SevenNet-0 (machine-learned potential) gives LuSc7Te (P-6) a mean atomic volume of 25.0 A^3/atom.